Simulation summary

| formula | case | functional | remark | result |
|---|---|---|---|---|
| OH/H-terminated AlN(101̄0) (one OH on each surface Al, one H on each surface N) | band of the bend of OH bonded to Al (mixed with the Al-O stretch of OH bonded to Al; 6 modes per cell), in-plane cell area of 0.9 nm² | r2SCAN+rVV10 | - | share of the named motion in the band 72 % |
| hydrolysis of the Si–C bond of Si(OSiH₃)₃-CH₃ (a low-k organosilicate cluster model) in aqueous solution | neat H₂O, associative path, 3 added explicit H₂O | ωB97M-V/SMD//B3LYP-D4 | this method missed its lab check | electronic energy of the reactant complex relative to the separated reactants -24.5 kJ/mol; electronic energy of the first transition state relative to the separated reactants (Si-O forms and 2 H transfers) 55.5 kJ/mol; electronic energy of the second transition state relative to the separated reactants (Si-C breaks and H transfer) 145.8 kJ/mol; electronic energy of the product complex relative to the separated reactants -111.8 kJ/mol |